Computed values

RbNaHfF₆ (space group P-31c) by DFT-r2SCAN → volume per atom 19.0 A^3/atom
CrHfVO₆ (space group P4₂nm) by r2SCAN+U shifted to the HSE06 gap → theoretical onset energy in excess of the band gap E_g 0.21 eV, threshold energy for direct absorption of 10 per micrometer 2.57 eV, α_dir(589 nm) 0.00 per μm, ideal solar conversion efficiency of a 0.5 micron thick PV cell without phonon-assisted absorption 16.5 %